Compound & Case & Theory & Remark & Result \\
\hline
amorphous Al$_{2}$O$_{3}$ surface bearing 7.2 OH groups per nm² & reaction O-H* + Hf(NMe2)4 → O-Hf(NMe2)3* + HNMe2 (Hf(NMe2)4 = tetrakis(dimethylamido)hafnium) at a full inhibitor layer of acetylacetone (enol) (bound by Hacac + OH* → C5H7O2* + H2O; 3.6 per nm²), less one molecule per cell,, at a gas pressure of 10 Pa, in a 1.11 nm² simulation cell & transition-state theory on r2SCAN+rVV10 & not checked against measurements; an unconfirmed saddle; one patch of a glass that a learned potential made; the separated products may be too high; the slab has a lower form; with estimated vibrations & log10 of the net rate per site in s⁻¹, ignoring competing reactions (150 °C) -14.1; log10 of the net rate per site in s⁻¹, ignoring competing reactions (250 °C) -12.9; log10 of the net rate per site in s⁻¹, ignoring competing reactions (350 °C) -12.0 \\
dimerized Ge(100) slab (2×1 reconstruction, one terminal H per dimer atom) & band of the Ge-H stretch of GeH bonded to three Ge (one mode per cell) at the reacting site before the step Ge-H* + HfCl4 → Ge-Cl* + HfHCl3, in-plane cell area of 1.3 nm² & DFT (PBEsol) & not checked against measurements; rough, from few k-points & infrared intensity (per cell, summed over both in-plane directions) 38 km/mol \\
F-terminated Si(111) with one F per top-layer Si atom & etch step (*Si)3Si• + CF4(g) → (*Si)3SiF + CF3(g) (the dangling bond taking F from CF4), surface area of 1.15 nm² per cell & transition-state theory on HSE06-D3(BJ)//r2SCAN+rVV10 with a ωB97M-V cluster correction & r2SCAN+rVV10 missed its lab check on barriers; semilocal DFT tends to lower or remove radicals' barriers & log10 of the rate of crossing the barrier in s⁻¹ (from the gas at 1 Torr, per free site, 25 °C) -20.7; log10 of the rate of crossing the barrier in s⁻¹ (from the gas at 1 Torr, per free site, 250 °C) -10.3; log10 of the rate of crossing the barrier in s⁻¹ (from the gas at 1 Torr, per free site, 600 °C) -4.5; log10 of the rate constant of crossing the barrier in s⁻¹ (from the adsorbed state, 25 °C) -12.0 \\
3C-silicon carbide & Pt$_{i}$ & hybrid DFT (HSE06) & a lower state may be missing; this method missed its lab check on levels & emission width at 300 K (hole capture at charge 0) 0.38 eV \\
gaseous IrH2Cl & name: chlorodihydridoiridium & binary-encounter-Bethe (BEB) theory on Hartree-Fock orbitals with an ωB97M-V threshold & not checked against measurements; Hartree-Fock's electronic state may differ from DFT's & peak total electron-impact ionization cross section 10.4 Å²; electron energy at the peak of the ionization cross section 70 eV \\
gaseous Zn(NEt2)2⁻ & doublet, anion of: bis(diethylamido)zinc & ωB97X-D3(BJ) & the ion is at best metastable & Hirshfeld charge on the Zn atom 0.15 e; Hirshfeld charge on each diethylamido ligand -0.57 e; Hirshfeld spin population on the Zn atom 0.66; Hirshfeld spin population on each diethylamido ligand 0.17 \\
gas-phase dissociation InMe2(iPr) → InMe(iPr) + CH3 & - & PBE0-D3(BJ)//ωB97X-D3(BJ) & not checked against measurements & bond dissociation energy at 0 K 2.55 eV \\
MgO (magnesium oxide) & H$_{i}$–H$_{i}$ pair, charge -1, spin 1/2, about D2h symmetry, nucleus: Mg with 6 O at 2.05 to 2.12 Å, 3.88 Å from the atom with the most spin, mean of 4 alike & PBEsol on HSE06 geometries & this charge is never the stable one & quadrupole coupling eQVzz/h of ²⁵Mg -1.74 MHz; net spin on the atom (in its Voronoi cell) 0.002 electrons \\